First-principles data

* tetragonal CoCuIn2 in P4/mmm, In_Cu^{0} center, 32-atom supercell: DFT-r2SCAN largest shift of a host atom 0.198 Å
* Hg4SeTe3 in Pmn21, neutral H interstitial, 32-atom cell: DFT-PBEsol largest shift of a host atom 0.880 Å
* trigonal CsRbHgF6 in P3m1, H_i^{0} center, 27-atom supercell: DFT-r2SCAN largest shift of a host atom 0.702 Å
* triclinic In3GaAs3Sb in P1, As_i^{0} center, 32-atom supercell: DFT-r2SCAN largest shift of a host atom 1.281 Å
* tetragonal SrIr2GaSn in P4/nmm, C_i^{0} center, 30-atom supercell: DFT-r2SCAN largest shift of a host atom 0.606 Å
* tetragonal Ir4Zn3Si in I4/mmm, O_i^{0} center, 32-atom supercell: DFT-r2SCAN largest shift of a host atom 0.316 Å
* orthorhombic Si13C in Imm2, C_Si^{0} center (site 3 of 7), 28-atom supercell: DFT-r2SCAN largest shift of a host atom 0.337 Å
* orthorhombic KThCuS3 in Cmcm, V_S^{0} center (6-fold site), 36-atom supercell: DFT-PBEsol largest shift of a host atom 0.058 Å
* monoclinic Ga5BAs6 in Cm, Li_i^{0} center, 72-atom supercell: DFT-r2SCAN largest shift of a host atom 0.142 Å
* hexagonal Zr4GaPN2 in P-6m2, P_i^{0} center, 32-atom supercell: DFT-r2SCAN largest shift of a host atom 0.902 Å
* rhombohedral ScIn2CrS6 in R3, Li_i^{0} center, 40-atom supercell: DFT-r2SCAN largest shift of a host atom 0.288 Å
* monoclinic Ga5AlAs5Sb in Pm, Ga_i^{0} center, 24-atom supercell: DFT-r2SCAN largest shift of a host atom 0.162 Å